HISS gives an O vacancy decorated with 2 F atoms close to the a-Al₂O₃/bixbyite-In₂O₃(001) interface (5.2 Å into the a-Al₂O₃ from interface 1) (remark: one site in one model; not checked against measurements) a binding energy (positive if bound) relative to 2 free F atoms (charge 0 before and after) of 12.31 eV. PBEsol on r2SCAN+rVV10 geometries predicts that the (101̄0) 180° domain wall in wurtzite Al₀.₅₈₃In₀.₄₁₇N (IDB*-type inversion domain wall (zigzag), one random occupation of a 216-site cell) (remark: not checked against measurements; the path didn't fully converge) has a mean barrier for the wall to move one step, held flat of 491 mJ/m². harmonic transition-state theory on RPBE//rev-vdW-DF2 gives the reaction [CH3][N]1[Si]2[N]([CH3])[C]12[CH3]* → cyclo[C(CH3)(NCH3)N(CH3)Si]* on Ru(10-11) (remark: a bond is so stretched that an adsorbate may be little more than its pieces; further bonds break past the saddle) a log10 of the forward rate constant in s⁻¹ (200 °C) of 13.0, a log10 of the forward rate constant in s⁻¹ (300 °C) of 13.1 and a log10 of the forward rate constant in s⁻¹ (400 °C) of 13.1. r2SCAN+rVV10 predicts that a coherent periodic TiO₂/HfO₂ multilayer in the anatase structure with (001)-oriented layers (3 and 1 cation planes in turn, stress-free, space group C2, the ideal anatase cell's axes a ≤ b) (remark: not checked against measurements; functionals disagree on whether it's polar; its symmetry isn't settled) has a mean polar displacement of Ti along a of 0.016 Å, a mean polar displacement of Ti along b of 0.016 Å and a mean polar displacement of Ti along c of 0.000 Å. DD-r2SCAN predicts that a Ga–Ga defect pair (Ga_Si–Ga_Si) in diamond cubic silicon (charge-state-specific ground-state geometry) (remark: the pair may not be bound) has a lowest principal value of the elastic dipole (positive if it expands the crystal) (charge -2, Fermi level at the valence band top) of 3.3 eV, a middle principal value of the elastic dipole (positive if it expands the crystal) (charge -2, Fermi level at the valence band top) of 3.6 eV and a highest principal value of the elastic dipole (positive if it expands the crystal) (charge -2, Fermi level at the valence band top) of 3.6 eV. RPBE//rev-vdW-DF2 predicts that Mo((CH3)3CN)2Cl adsorbed on Mo(110) (remark: the same calculation in rev-vdW-DF2 missed its lab check; some starts fell apart, so it may be short-lived) has a formation energy (against Mo(s), CH4(g), NH3(g), HCl(g) and H2(g)) of 6.03 eV. scalar-relativistic LDA predicts that the isolated neutral Al–V diatomic system (lowest-energy state found, zero impact parameter, as a function of c.m. collision energy) (remark: not checked against measurements) has a distance of closest approach (at 1 eV) of 1.765 Å, a distance of closest approach (at 3 eV) of 1.638 Å, a distance of closest approach (at 10 eV) of 1.402 Å, a distance of closest approach (at 30 eV) of 1.161 Å, a distance of closest approach (at 100 eV) of 0.907 Å and a distance of closest approach (at 300 eV) of 0.649 Å. r2SCAN meta-GGA predicts that N on O's site in amorphous Ga2O3 (at an O site originally bonded to Ga at 1.83 Å, Ga at 1.91 Å, Ga at 1.92 Å) (remark: a learned potential made the glass; not checked against measurements, and a related check on crystals missed; a single hole may be bound too weakly; one site in one model) has a transition level below conduction band (+1/0) of 1.97 eV, a transition level below conduction band (0/-1) of 1.02 eV, a transition level above valence band (+1/0) of 0.31 eV and a transition level above valence band (0/-1) of 1.26 eV. r2SCAN meta-GGA predicts that a H–As defect pair (Hᵢ–As_B) in cubic boron arsenide (charge-state-specific ground-state geometry) (remark: not checked against measurements) has a relaxation volume (charge 0) of 20.5 Å³, a slope of the formation energy with tensile biaxial strain in the (001) plane (charge 0) of -277 meV/%, a slope of the formation energy with tensile strain under uniaxial stress along [110] (charge 0, minimum over orientations) of -151 meV/% and a slope of the formation energy with tensile strain under uniaxial stress along [110] (charge 0, maximum over orientations) of -122 meV/%. HSE06 on r2SCAN geometries predicts that interstitial Ni in amorphous SiO₂ (+1 charge state, average over supercells) (remark: the same calculation in r2SCAN missed its lab check; a learned potential made the glass) has a barrier to migrate 10 Å from its lowest site of 0.73 eV. r2SCAN meta-GGA gives polar orthorhombic ZrO₂ containing Ge on 6.25% of cation sites and uncompensated V_O on 1.56% of O sites (fully relaxed, one Zr₃₀Ge₂O₆₃ SQS, uniform switching through the tetragonal P4_2/nmc structure) (remark: not checked against measurements) a switching barrier of 21.3 meV per formula unit, an energy of the reversed state relative to the start, with the dopants left in place of 19.1 meV per formula unit and a spontaneous polarization (half the charge switched along c) of 38.7 μC/cm². LAK on r2SCAN geometries predicts that an H on metal at an O vacancy holding two H (charge +2) in amorphous In-Ga-Zn-O (In:Ga:Zn = 2:1:2) (remark: such values missed their lab check, which had only other elements; a learned potential made the glass; some sites aren't minima in HSE06) has a size of the quadrupole coupling C_Q of ²H (mean over 4 sites) of 0.053 MHz, a size of the quadrupole coupling C_Q of ²H (lowest of 4 sites) of 0.031 MHz, a size of the quadrupole coupling C_Q of ²H (highest of 4 sites) of 0.076 MHz and a scatter (1σ) of the size of the quadrupole coupling C_Q of ²H (over 4 sites) of 0.021 MHz. r2SCAN+rVV10 gives an R-stacked bilayer of trigonal prismatic MoSe₂ with the top-layer anions directly above the bottom-layer metal atoms (-4% in-plane biaxial strain, sites labeled bottom to top, uppercase for anions and lowercase for cations) (remark: not checked against measurements) an interlayer spacing between the facing atomic planes of 3.329 Å, an electrostatic potential step (vacuum above minus below) of -34.6 mV, an interlayer shear mode of rigid layers of 15.3 cm-1, an interlayer breathing mode of rigid layers of 28.0 cm-1, a splitting of the top two valence bands at K of 37 meV and a mean electrostatic potential at the upper layer's atoms minus the lower's of -32.2 mV. r2SCAN+rVV10 predicts that a free-standing (110) film of 8 cation layers cut from monoclinic (P21/c) ZrO2 (with 1 × (O replaced by NH) on each face per 39 Å² cell) (remark: not checked against measurements) has a mean cation Bader charge in cation layer 1 (counted from the surface, mean of both faces) of 2.57 e, a mean cation Bader charge in cation layer 2 (counted from the surface, mean of both faces) of 2.63 e, a mean cation Bader charge in cation layer 3 (counted from the surface, mean of both faces) of 2.67 e and a mean cation Bader charge in cation layer 4 (counted from the surface, mean of both faces) of 2.67 e. ωB97M-V//ωB97X-D3(BJ) gives gaseous TaO2Br (name: bromodioxotantalum) a Ta 5d share of the extra electron's orbital in the relaxed anion of 51 %, a Ta 6s share of the extra electron's orbital in the relaxed anion of 37 %, a O 2p share of the extra electron's orbital in the relaxed anion of 4 %, a share of the extra electron's orbital in the relaxed anion that lies outside the free atoms' occupied shells of 6 % and a root-mean-square radius of the extra electron's orbital in the relaxed anion of 1.6 Å. harmonic transition-state theory on RPBE//rev-vdW-DF2 predicts that the surface reaction C₂H₄_ads → CH₂CH_ads + H_ads on Al₃Sc(111), Al/Sc termination has a log10 of the forward rate constant in s⁻¹ (200 °C) of 2.9, a log10 of the forward rate constant in s⁻¹ (300 °C) of 4.6, a log10 of the forward rate constant in s⁻¹ (400 °C) of 5.9, a log10 of the backward rate constant in s⁻¹ (300 °C, per site at unit coverages) of 6.3 and a log10 of the reaction probability per collision from the gas (300 °C) of -10.1. scalar-relativistic r2SCAN gives the isolated neutral C–Ne diatomic system (energetically most favorable electronic state identified) a highest occupied orbital energy (0.07 Å apart) of -7.87 eV, a highest occupied orbital energy (0.1 Å apart) of -7.43 eV, a highest occupied orbital energy (0.125 Å apart) of -7.23 eV, a highest occupied orbital energy (0.15 Å apart) of -6.68 eV, a highest occupied orbital energy (0.2 Å apart) of -6.03 eV and a highest occupied orbital energy (0.25 Å apart) of -5.78 eV. rev-vdW-DF2 gives CH₂N_ads → CH₂_ads + N_ads on silicon-terminated tetragonal MoSi₂(112) (remark: this method missed its lab check; the surface itself rearranges) an activation barrier from the adsorbed reactant of 0.82 eV. r2SCAN + T-matrix and Boltzmann transport gives a Sb atom occupying a Mg lattice site (Sb_Mg) in cubic MgO (magnesium oxide) (Fm3̄m, cubic) (defect charge +1, conc. 1E20 cm-3, temp. 300 K, relaxation-time approx., w/o free-carrier scattering) (remark: this method missed its lab check on dopants that give free carriers; the defect's scattering is probably a little low) a phonon frequency (below which 50% of the heat is carried) of 6.3 THz and a phonon mean free path (below which 50% of the heat is carried) of 22 nm. rev-vdW-DF2 gives the transition state for diffusion of O into the Ta(110) surface (1.6 O atoms/nm², between its most stable site up to 2.15 Å deep and that 2.15 to 4.3 Å deep) a largest displacement of a host atom of 0.38 Å and a strain energy of the host lattice of 1.15 eV. rev-vdW-DF2 on r2SCAN+rVV10 geometries predicts that one Nb atom on free-standing pristine monolayer h-BN (remark: the same calculation in r2SCAN+rVV10 missed its lab check) has a binding energy (at its deepest site, against the free atom, positive if bound) of 1.03 eV and an energy relative to the free atom (at the transition state for passing through) of 3.19 eV. transition-state theory on r2SCAN+rVV10 gives the reaction [C2H3O2]* + Ru(tmm)(CO)3 → [C2H3O2]Ru(tmm)(CO)2* + CO (Ru(tmm)(CO)3 = tricarbonyl(trimethylenemethane)ruthenium) at a full inhibitor layer of acetic acid (bound by AcOH + OH* → C2H3O2* + H2O; 6.7 per nm²) on a-HfO₂ slab with 6.7 surface OH per nm² (in-plane cell area 1.19 nm², pressure of the gas 10 Pa) (remark: not checked against measurements; an unconfirmed saddle; one patch of a glass that a learned potential made; with estimated vibrations) a Arrhenius activation energy of the reaction from the adsorbed state (250 °C) of 1.91 eV, a log10 of the prefactor of the reaction from the adsorbed state in s⁻¹ (250 °C) of 13.2, a log10 of the rate constant of the reaction from the adsorbed state in s⁻¹ (250 °C) of -5.2, a log10 of the reverse rate constant in s⁻¹ (250 °C) of 5.9 and a log10 of the reaction probability per collision (250 °C) of -17.6. optB88-vdW//rev-vdW-DF2 predicts that the reaction CH3NH2* → CH3NH* + H* on Al-terminated Al3Ti(110) (remark: the same calculation in rev-vdW-DF2 missed its lab check) has an activation barrier from the adsorbed reactant of 1.19 eV and an energy of the transition state relative to the gas-phase reactant of 0.13 eV. PBEsol + non-self-consistent spin-orbit coupling on rescaled r2SCAN geometries predicts that a freestanding 1.06 nm thick membrane with (110) surface orientation, made of cubic IrAl (Pm3̄m, cubic) (slab of 5 atomic layers, ordered N adlayer (7.9 atoms/nm²) on the top surface) has a density of states at the Fermi level (per atom of the conductor) of 0.397 states/(eV atom). PBEsol on rescaled r2SCAN geometries gives a freestanding NW (wire axis ∥ [111], D = 0.45 nm) of cubic Al (aluminum) (Fm3̄m, cubic) (7 atoms in one repeat length) a density of states at the Fermi level of 0.218 states/(eV atom). CCSD(T)//PBE0-D3(BJ) gives the gas-phase reaction BiH2(NEtMe) → BiH3 + MeN=CHMe (remark: not checked against measurements) an activation enthalpy at 298 K (one step) of 249.7 kJ/mol. ωB97M-V/SMD//B3LYP-D4 with no outer waters gives aqueous [Ta(C3H4O3)(OH)3(H2O)] (distorted octahedral, singlet, ligand bound by 1 alcohol O and 1 carboxyl O; ligand, in any protonation state: L-lactate) a Wiberg bond order from Ta to the ligand's alcohol O of 0.87, a Wiberg bond order from Ta to the ligand's carboxyl O of 0.48, a lowest Wiberg bond order from Ta to hydroxide of 0.91, a highest Wiberg bond order from Ta to hydroxide of 0.96 and a Wiberg bond order from Ta to water of 0.28. B2GP-PLYP-D3(BJ)//ωB97X-D3(BJ) predicts that dissociative electron attachment to gas-phase SnClBr₃ yielding SnClBr₂⁻ + Br (remark: not checked against measurements) has a thermochemical threshold energy at 0 K of -1.12 eV. r2SCAN+rVV10//rev-vdW-DF2 gives the reaction cyclo[CH2CH2CH2CHCHCH]* → chd* + H* on Si-terminated Mo5Si3(110) (chd: 1,3-cyclohexadiene) (remark: the same calculation in rev-vdW-DF2 missed its lab check) an activation barrier from the adsorbed reactant of 0.58 eV. transition-state theory on r2SCAN+rVV10 gives tetrakis(dimethylamido)hafnium adsorbed on a full inhibitor layer of aniline (bound by aniline + OH* → C6H6N* + H2O; 4.5 per nm²), less one molecule per cell, on a-Al₂O₃ slab with 7.2 surface OH per nm² (in-plane cell area 1.11 nm², pressure of the gas 10 Pa) (remark: not checked against measurements; one patch of a glass that a learned potential made; the slab has a lower form; with estimated vibrations) a log10 of the equilibrium fractional coverage by the intact molecule, ignoring reactions (250 °C) of -8.8. HSE06 + Boltzmann transport with a constant mean free path predicts that MgZn2-type Cu₂Cd (after r2SCAN structural relaxation) (remark: not checked against measurements) has a transverse orbital magnetoresistance Δρ/ρ (averaged over three axes, with field times mean free path at 100 T nm) of 5.0 %, a transverse orbital magnetoresistance Δρ/ρ (averaged over three axes, with field times mean free path at 1000 T nm) of 80 %, a longitudinal orbital magnetoresistance Δρ/ρ (averaged over three axes, with field times mean free path at 100 T nm) of 2.8 % and a longitudinal orbital magnetoresistance Δρ/ρ (averaged over three axes, with field times mean free path at 1000 T nm) of 36 %. HSE06 on r2SCAN geometries gives an O atom (bonded to 1 Ga and 2 Zn; 3.33 Å from the defect) at an O vacancy (charge 0; the missing O was bonded to 3 Ga; nearest metals Ga at 1.4 Å, Ga at 1.6 Å, Ga at 3.3 Å, Zn at 3.3 Å and Zn at 3.3 Å) in amorphous In-Ga-Zn oxide (In:Ga:Zn = 1:3:2) (remark: such values missed their lab check; a learned potential made the glass) a quadrupole coupling C_Q of ¹⁷O of 4.63 MHz.